Calculated properties

compound & system & theory & remark & log10 of the forward rate constant in s⁻¹ (200 °C) & log10 of the forward rate constant in s⁻¹ (300 °C) & log10 of the forward rate constant in s⁻¹ (400 °C) \\
\hline
bond scission in AlH(CH$_3$)$_2$* forming Al(CH$_3$)$_2$* + H* on Al-terminated θ-CuAl$_2$(001) after preadsorption of 9.6 Cl atoms nm⁻² & supercell area of 1.46 nm² & harmonic transition-state theory on rev-vdW-DF2 & this method missed its lab check on clean surfaces' barriers; the surface itself rearranges; the layer rearranges into a higher form than its reference, and a lower one may exist; the layer has a lower arrangement that the search missed; may include a further rebuilding of the surface & 9.7 & 10.2 & 10.5 \\